First-principles data

We ran rMS-RPBEl on BaAu2Bi4 in Cmmm and found that its density of states within about 0.2 eV of the Fermi energy is 0.483 states/eV per atom.

We ran r2SCAN on CeV2 in P6/mmm (on the lattice of LuV2) and found that its density of states within about 0.2 eV of the Fermi energy is 1.831 states/eV per atom, its mean Fermi velocity ⟨v_F⟩ is 2.312 10⁵ m/s, its spin polarization near E_F is 20.17 % and its largest atomic spin magnetic moment is 0.537 μB.

We ran PBEsol on Ba3Ga4Ge2 in C2/m (-1.5% biaxial strain in the (001) plane) and found that its density of states within about 0.2 eV of the Fermi energy is 0.464 states/eV per atom, its strain-induced change in total energy is 4.294 meV per atom and its ⟨σ_∥⟩ (tension positive) is -1.667 GPa.

When B2 RhAl in Pm-3m (+2% biaxial strain in the (110) plane, other dimensions held) is calculated with r2SCAN, the density of states within about 0.2 eV of the Fermi energy is 0.302 states/eV per atom, the mean Fermi velocity ⟨v_F⟩ is 5.358 10⁵ m/s, the strain-induced change in total energy is 15.31 meV per atom and the ⟨σ_∥⟩ (tension positive) is 9.002 GPa.

We ran LDA on Zr3Co2Cu in Cmmm and found that its density of states within about 0.2 eV of the Fermi energy is 0.975 states/eV per atom.

When a 2D form of TaWS2Se2 is calculated with LDA, the density of states within about 0.2 eV of the Fermi energy is 0.514 states/eV per atom.

When Fe6CdSi in R-3m is calculated with PBEsol, the density of states within about 0.2 eV of the Fermi energy is 0.881 states/eV per atom, the spin polarization near E_F is -42.72 % and the largest atomic spin magnetic moment is 2.367 μB.

When MnCoNi2Al4 in P4/mmm is calculated with PBEsol, the density of states within about 0.2 eV of the Fermi energy is 0.644 states/eV per atom, the G_H is 102.9 GPa, the Young's modulus (Voigt–Reuss–Hill average) is 259.4 GPa, the elastic stiffness constant C11 is 349.0 GPa, the elastic stiffness constant C12 is 58.79 GPa and the elastic stiffness constant C13 is 132.8 GPa.

When Nb4Ga3 in P6/mmm (+1% uniaxial strain along [1-100]) is calculated with SG4, the density of states within about 0.2 eV of the Fermi energy is 0.841 states/eV per atom, the strain-induced change in total energy is 0.911 meV per atom and the tension-positive uniaxial stress is 1.952 GPa.

We ran r2SCAN on Pt and found that its density of states within about 0.2 eV of the Fermi energy is 1.746 states/eV per atom, its mean Fermi velocity ⟨v_F⟩ is 4.385 10⁵ m/s, its G_H is 49.88 GPa, its Young's modulus (Voigt–Reuss–Hill average) is 141.0 GPa, its elastic stiffness constant C11 is 330.3 GPa and its elastic stiffness constant C12 is 243.9 GPa. When it is measured, the shear modulus is 61 GPa (fcc), the Young's modulus is 171 GPa (fcc, 293 K, static), the C11 is 347 GPa (cubic, single crystal, 298 K) and the C12 is 254 GPa (fcc).

We ran mBEEF on Ru2VCr2N5 in R3m (remark: doubtful) and found that its density of states within about 0.2 eV of the Fermi energy is 0.566 states/eV per atom, its spin polarization near E_F is -28.98 % and its largest atomic spin magnetic moment is 2.781 μB.

We ran LDA on MgZrNi4 in F-43m and found that its density of states within about 0.2 eV of the Fermi energy is 0.559 states/eV per atom.

When Ti6CrSb2 in Amm2 (-2% uniaxial strain along [001]) is calculated with OFR2, the density of states within about 0.2 eV of the Fermi energy is 0.968 states/eV per atom.

We ran TPSS on V2Sn in I4/mmm (+4.5% biaxial strain in the (001) plane) and found that its density of states within about 0.2 eV of the Fermi energy is 0.595 states/eV per atom and its mean Fermi velocity ⟨v_F⟩ is 3.009 10⁵ m/s.

We ran HSE06 on Y4PtAl3 in Pmm2 and found that its density of states within about 0.2 eV of the Fermi energy is 0.484 states/eV per atom.

When Ta3Ru4Cu in Pmmm (+1% uniaxial strain along [001]) is calculated with r2SCAN, the density of states within about 0.2 eV of the Fermi energy is 0.291 states/eV per atom, the strain-induced change in total energy is 1.097 meV per atom and the tension-positive uniaxial stress is 2.545 GPa.